Calculated properties

DFT (LDA) predicts that BaSrOsH₆ (No. 216) has an εs of 11.2.